| Crystal | Space group | Case | Theory | Remark | Result |
|---|---|---|---|---|---|
| monoclinic LiSe8 | #8 | - | hybrid DFT (HSE06) | - | calculated band gap 0.00 eV |
| Zr8MnNi | C2/m | - | DFT (r2SCAN) | - | lattice constant a 11.34 Å; lattice constant b 3.267 Å; lattice constant c 11.03 Å; density 6.857 g/cm³; mean distance to the nearest neighbour 2.758 Å; β of the conventional cell 92.16 ° |
| trigonal Ga2AlN3 | #156 | -1% biaxial strain in the (0001) plane | DFT (PBEsol) | - | energy relative to the unstrained cell 3.445 meV/atom; mean in-plane stress, positive in tension -4.521 GPa |
| orthorhombic Zr3GeP | #63 | - | DFT (r2SCAN) | without LO-TO splitting | highest zone-center phonon frequency 466 cm-1 |
| triclinic C6H2B2Br2Se4 | #2 | on the lattice of C6H2B2Cl2Se4 | SCAN0 | - | calculated band gap 4.76 eV |
| trigonal Ba3RuFe2Se9 | #164 | - | DFT (r2SCAN) | - | density of states within about 0.4 eV of the Fermi level 0.680 states/eV per atom; spin polarisation near the Fermi level -35.89 %; largest spin moment on one atom 3.233 μB |
| cubic LaMgAl4 | #216 | - | DFT (PBEsol) | - | calculated band gap 0.00 eV |
| cubic palladium dihydride (PdH2) | #225 | - | HISS | - | shear modulus (Hill average) 15.30 GPa; Young's modulus (Hill average) 44.58 GPa; Poisson's ratio (Hill average) 0.457; longitudinal speed of sound in a polycrystal 4.791 km/s; transverse speed of sound in a polycrystal 1.349 km/s; elastic Debye temperature 237.9 K |
| orthorhombic TaMo3Ni2Co2 | #42 | - | DFT (r2SCAN) | - | density 11.20 g/cm³; mean distance to the nearest neighbour 2.592 Å; lattice constant a 5.287 Å; lattice constant b 7.472 Å; lattice constant c 10.57 Å; mean distance from the Ni site to its 12 nearest neighbours 2.650 Å |
| monoclinic Li2PbSnS2Se2 | #3 | +0.75% biaxial strain in the (001) plane | hybrid DFT (HSE06) | - | longest distance from S to its first shell of neighbours 2.489 Å; strain normal to the (001) plane -0.679 % |
| Rh | Fm-3m | +2% uniaxial strain along [110] | DFT (PBEsol) | - | density of states within about 0.2 eV of the Fermi level 1.319 states/eV per atom; mean Fermi velocity 6.047 10⁵ m/s; energy relative to the unstrained cell 7.359 meV/atom; uniaxial stress, positive in tension 8.324 GPa |
| Mo2IrPt5 | Amm2 | -1% biaxial strain in the (001) plane | DFT-LDA | - | density of states within about 0.2 eV of the Fermi level 0.838 states/eV per atom |
| Co3Si | P63/mmc | +3% uniaxial strain along [0001] | GFN1-xTB (tight binding) | - | energy relative to the unstrained cell 9.235 meV/atom; uniaxial stress, positive in tension 8.513 GPa |
| tetragonal YbScRh2Te2 | #115 | -0.5% biaxial strain in the (001) plane | DFT (PBEsol) | - | energy relative to the unstrained cell 0.695 meV/atom; mean in-plane stress, positive in tension -0.970 GPa |
| monoclinic CdBi2S4 | #12 | - | DFT (r2SCAN) | - | calculated smallest direct gap 1.881 eV |
| monoclinic YInTa2O8 | #3 | - | DFT (r2SCAN) | - | mean distance from the In site to its 8 nearest neighbours 2.435 Å |
| cubic Na9AsTe3 | #221 | - | WC | doubtful: it includes the strain energy of another functional's geometry | formation energy -0.73 eV/atom |
| tetragonal ordered CoPdGe0.5Si0.5 | #99 | - | DFT (r2SCAN) | doubtful | formation energy -0.06 eV/atom |
| tetragonal YSc2InN | #123 | - | DFT (PBEsol) | - | density of states within about 0.2 eV of the Fermi level 0.456 states/eV per atom; shear modulus (Hill average) 79.67 GPa; Young's modulus (Hill average) 191.3 GPa; elastic constant C11 209.2 GPa; elastic constant C12 66.88 GPa; elastic constant C13 44.11 GPa |
| tetragonal Cs2RbNbOF5 | #107 | +2% biaxial strain in the (100) plane, other dimensions held | DFT (PBEsol) | - | density of states within about 0.2 eV of the Fermi level 0.551 states/eV per atom; energy relative to the unstrained cell 2.525 meV/atom; mean in-plane stress, positive in tension 1.291 GPa |
| V2Fe3Sn3 | Pmmm | - | DFT (PBEsol) | - | density 8.593 g/cm³; mean distance to the nearest neighbour 2.662 Å; lattice constant a 3.847 Å; lattice constant b 3.969 Å; lattice constant c 7.918 Å; mean distance from the V site to its 12 nearest neighbours 2.777 Å |
| rhombohedral Ga4N3P | #160 | - | DFT (r2SCAN) | - | reflectance at 589 nm 18.97 %; refractive index at 589 nm 2.542; extinction coefficient at 589 nm 0.040; refractive index at 193 nm 2.673; extinction coefficient at 193 nm 2.057 |
| tetragonal Sc3Ag2In | #123 | - | PET-OMat-S (machine-learned potential) | - | bulk modulus 74 GPa |
| tetragonal Zr4FeNi | #97 | - | DFT (PBEsol) | - | density of states within about 0.2 eV of the Fermi level 1.314 states/eV per atom; shear modulus (Hill average) 24.56 GPa; Young's modulus (Hill average) 69.11 GPa; elastic constant C11 173.9 GPa; elastic constant C12 149.7 GPa; elastic constant C13 85.39 GPa |
| cubic iron monoaluminide (FeAl) | #221 | - | HISS | doubtful: the cells may be in different spin or electronic states, so their differences needn't come from the stated change | net magnetic moment 0.88 μB/atom |
| tetragonal Ge9C | #82 | - | AM05 | doubtful: the gap is so narrow that the bands may be inverted | hole mass (harmonic mean over directions) 0.049 m_e |
| LuSc2InN4 | P2/m | - | DFT (PBEsol) | - | density 7.516 g/cm³; mean distance to the nearest neighbour 2.261 Å; lattice constant a 5.597 Å; lattice constant b 3.248 Å; lattice constant c 5.633 Å; β of the conventional cell 109.9 ° |
| cubic Ag7Tl | #225 | - | DFT (PBEsol) | without LO-TO splitting | highest zone-center phonon frequency 165 cm-1 |
| monoclinic Ge3STe2 | #8 | - | optB88-vdW | - | calculated smallest direct gap 0.940 eV |
| 1T-TaS2 | P-3m1 | -1% uniaxial strain along [11-20] | HSE06+D3(BJ) | - | calculated band gap 0.00 eV |
| HgMg2S2Te | P3m1 | +0.5% uniaxial strain along [0001] | DFT (r2SCAN) | - | mean transverse strain -0.146 % |
| In4AsSb3 | Pc | - | WC | - | calculated band gap 0.00 eV |